Computed values

Crystal, Symmetry, Case, Method, Remark, Result
Be2GeSiAs3P, P1, -, DFT-HSE06, -, heat of formation -0.3 eV/atom
In6GaN2As5, R3m, "neutral Ga interstitial, 42-atom cell", DFT-PBEsol, -, mean density of states in a window of roughly ±0.4 eV centred on EF 0.129 states/eV per atom
Ti5Ta5Si6, Amm2, -, DFT-r2SCAN, -, unit cell dimension a 5.065 Å; lattice parameter b 13.16 Å; c 7.367 Å
AgCuGa2TeSe3, P1, -, DFT-r2SCAN, -, conduction-band effective mass 0.08 m_0
InGaB3Sb5, Cm, -, DFT (LDA), -, mean density of states in a window of roughly ±0.4 eV centred on EF 0.102 states/eV per atom
tavorite LiFeSO4F, -, "Nb-for-S substitution (Nb_S), sublattice concentration 1/4", DFT-PBEsol, -, calculated largest energy gap near the Fermi level 1.361 eV; calculated occupied-unoccupied gap 0.000 eV
MoAl4, I4/m, "(101)-oriented surface, slab thickness = 12.4 Å", DFT (LDA), -, work function 4.4 eV
Pt2Te3Se, Pmc21, -, DFT-r2SCAN, -, calculated energy gap 0.0 eV
IrRhCoAl3, P4mm, "Ag-for-Ir substitution (Ag_Ir), sublattice concentration 1/4", optPBE-vdW, -, ΔE_sub 2.4 eV
delta-Pd2Al3, P-3m1, "Sn substituting for Pd, 1 in 18", DFT-HSE06, -, ΔE_sub 3.2 eV
Mn23C6, Fm-3m, "Au-for-Mn substitution (Au_Mn) (3-fold site), sublattice concentration 1/23", DFT-r2SCAN, doubtful, mean density of states in a window of roughly ±0.4 eV centred on EF 0.618 states/eV per atom; spin polarization P close to the Fermi level 7.79 %; total spin moment per cell 3.737 Bohr magnetons; max. atomic spin moment ms 3.595 Bohr magnetons
TaNb2, -, "(001) film, about 10 Å thick, with hafnium in place of the outermost niobium", DFT (LDA), doubtful, mean density of states in a window of roughly ±0.2 eV centred on EF 1.200 states/eV per atom
Mo2C, Pnnm, "neutral C vacancy, 24-atom cell, Mo-rich", DFT-HSE06, doubtful: it includes the strain energy of another functional's geometry, ΔEf 1.0 eV
BaSr2CrF8, P-1, "neutral Ba on the Sr site (Ba_Sr), 36-site supercell", HISS, -, calculated largest energy gap near the Fermi level 5.783 eV; calculated occupied-unoccupied gap 5.783 eV; total spin moment per cell 12 Bohr magnetons; max. atomic spin moment ms 3.313 Bohr magnetons
Au2AgInSb, P3m1, "(11-20) surface, 4.3 Å film", DFT-r2SCAN, -, mean density of states in a window of roughly ±0.2 eV centred on EF 0.178 states/eV per atom
Hg2STe, I-42d, "(110)-oriented surface, slab thickness = 8.8 Å", DFT-HSE06, -, VBM depth below vacuum 5.7 eV